Computed values

We ran DFT-r2SCAN on Sr2Au2Ga3 (space group C2/m) and found that its mean Bader basin volume (Sr) is 20.7 Å³, its mean Bader basin volume (Au) is 31.8 Å³ and its mean Bader basin volume (Ga) is 22.4 Å³. We ran r²SCAN+rVV10 on C38H32O4Si4 (space group P-1) and found that its mean Bader basin volume (H) is 7.0 Å³, its mean Bader basin volume (Si) is 3.6 Å³, its mean Bader basin volume (C) is 11.9 Å³ and its mean Bader basin volume (O) is 18.0 Å³. When La2Co2Sn2C (space group C2/m) is calculated with DFT-r2SCAN, the mean Bader basin volume (La) is 22.6 Å³, the mean Bader basin volume (Co) is 16.2 Å³, the mean Bader basin volume (Sn) is 27.1 Å³ and the mean Bader basin volume (C) is 13.0 Å³. When Zr2ZnSe4 (space group Fd-3m) is calculated with DFT-r2SCAN, the mean Bader basin volume (Zn) is 14.9 Å³, the mean Bader basin volume (Zr) is 14.5 Å³ and the mean Bader basin volume (Se) is 30.5 Å³. When HfCo2SiB (space group I4mm) is calculated with DFT-r2SCAN, the mean Bader basin volume (Hf) is 12.3 Å³, the mean Bader basin volume (Co) is 11.6 Å³, the mean Bader basin volume (Si) is 12.3 Å³ and the mean Bader basin volume (B) is 9.8 Å³. We ran r²SCAN+rVV10 on FrAs4O6Cl (space group P6/mmm) and found that its mean Bader basin volume (Fr) is 39.9 Å³, its mean Bader basin volume (As) is 15.9 Å³, its mean Bader basin volume (O) is 15.4 Å³ and its mean Bader basin volume (Cl) is 32.8 Å³. When ordered Na0.5Li0.5PuSe2 (space group Cmcm) is calculated with r²SCAN+rVV10, the mean Bader basin volume (Na) is 11.2 Å³, the mean Bader basin volume (Li) is 3.5 Å³, the mean Bader basin volume (Pu) is 21.5 Å³ and the mean Bader basin volume (Se) is 37.9 Å³. When Y6C2PS3 (space group C2/m) is calculated with DFT-r2SCAN, the mean Bader basin volume (Y) is 14.6 Å³, the mean Bader basin volume (C) is 21.6 Å³, the mean Bader basin volume (P) is 28.3 Å³ and the mean Bader basin volume (S) is 27.3 Å³. We ran DFT-r2SCAN on Ga2CuY (space group Cmcm) and found that its mean Bader basin volume (Y) is 16.2 Å³, its mean Bader basin volume (Cu) is 17.0 Å³ and its mean Bader basin volume (Ga) is 19.9 Å³. When C7H5IO (space group P21/c) is calculated with r²SCAN+rVV10, the mean Bader basin volume (C) is 10.2 Å³, the mean Bader basin volume (H) is 6.4 Å³, the mean Bader basin volume (O) is 17.7 Å³ and the mean Bader basin volume (I) is 44.9 Å³. We ran r²SCAN+U on orthorhombic VSr2O4 and found that its mean Bader basin volume (Sr) is 16.7 Å³, its mean Bader basin volume (V) is 8.1 Å³ and its mean Bader basin volume (O) is 15.4 Å³. We ran DFT-r2SCAN on Ga4Ru2NiLa (space group R-3m) and found that its mean Bader basin volume (La) is 23.6 Å³, its mean Bader basin volume (Ni) is 11.8 Å³, its mean Bader basin volume (Ru) is 19.9 Å³ and its mean Bader basin volume (Ga) is 15.0 Å³. We ran r²SCAN+rVV10 on Mn4BaSb12 (space group Im-3) and found that its mean Bader basin volume (Ba) is 26.4 Å³, its mean Bader basin volume (Mn) is 14.0 Å³ and its mean Bader basin volume (Sb) is 29.9 Å³. We ran DFT-r2SCAN on LaPdCuGa (space group R3m) and found that its mean Bader basin volume (La) is 23.3 Å³, its mean Bader basin volume (Pd) is 22.4 Å³, its mean Bader basin volume (Cu) is 16.9 Å³ and its mean Bader basin volume (Ga) is 18.4 Å³. When AuZr2HfN (space group P4/mmm) is calculated with DFT-r2SCAN, the mean Bader basin volume (Hf) is 15.1 Å³, the mean Bader basin volume (Zr) is 14.6 Å³, the mean Bader basin volume (Au) is 30.7 Å³ and the mean Bader basin volume (N) is 11.8 Å³. When Sn7Pd2Ca3 (space group Cmmm) is calculated with DFT-r2SCAN, the mean Bader basin volume (Ca) is 15.5 Å³, the mean Bader basin volume (Pd) is 24.9 Å³ and the mean Bader basin volume (Sn) is 30.2 Å³.